DFT results

When TaWCo6 (P-6m2) is calculated with EAM (force field), the elastic stiffness coefficient c11 is 128.0 GPa, the elastic stiffness coefficient c12 is 387.9 GPa, the elastic stiffness coefficient c13 is 144.1 GPa, the elastic stiffness coefficient c33 is 355.1 GPa and the elastic stiffness coefficient c44 is 47.17 GPa.

When Nb₃Mo (Fm3̄m) is calculated with MACE-MPA-0 (machine-learned potential), the elastic stiffness coefficient c11 is 347.5 GPa, the elastic stiffness coefficient c12 is 129.8 GPa and the elastic stiffness coefficient c44 is -0.79 GPa.

We ran MACE-MPA-0 (machine-learned potential) on TiVO4 (I-4m2) and found that its elastic stiffness coefficient c11 is 193.1 GPa, its elastic stiffness coefficient c12 is 224.2 GPa, its elastic stiffness coefficient c13 is 133.6 GPa, its elastic stiffness coefficient c33 is 183.7 GPa and its elastic stiffness coefficient c44 is 9.75 GPa.

When CaLa₃As₃S (P6̄m2) is calculated with GGA-PBEsol (remark: doubtful: the cell is unstable against strain in DFT), the elastic stiffness coefficient c11 is 48.58 GPa, the elastic stiffness coefficient c12 is 94.24 GPa, the elastic stiffness coefficient c13 is 16.33 GPa, the elastic stiffness coefficient c33 is 104.4 GPa and the elastic stiffness coefficient c44 is 16.71 GPa.

We ran PET-OMat-S (machine-learned potential) on PdNi₂ (P6₃/mmc) and found that its elastic stiffness coefficient c11 is 198.6 GPa, its elastic stiffness coefficient c12 is 260.4 GPa, its elastic stiffness coefficient c13 is 74.80 GPa, its elastic stiffness coefficient c33 is 356.0 GPa and its elastic stiffness coefficient c44 is 11.93 GPa.

We ran PET-OMat-S (machine-learned potential) on W₂CoNi (P4/mmm) (remark: not the ground state) and found that its elastic stiffness coefficient c11 is 180.8 GPa, its elastic stiffness coefficient c12 is 368.1 GPa, its elastic stiffness coefficient c13 is 163.8 GPa, its elastic stiffness coefficient c33 is 455.7 GPa and its elastic stiffness coefficient c44 is 61.88 GPa.

We ran MACE-MPA-0 (machine-learned potential) on CdCuSn₂O₆ (R3) and found that its elastic stiffness coefficient c11 is 218.4 GPa, its elastic stiffness coefficient c12 is 139.9 GPa, its elastic stiffness coefficient c13 is 80.30 GPa, its elastic stiffness coefficient c33 is 153.4 GPa and its elastic stiffness coefficient c44 is -12.84 GPa.

We ran PET-MAD-S 1.6 (machine-learned potential) on TiPdAgGa (F4̄3m) and found that its elastic stiffness coefficient c11 is 127.5 GPa, its elastic stiffness coefficient c12 is 133.6 GPa and its elastic stiffness coefficient c44 is 59.38 GPa.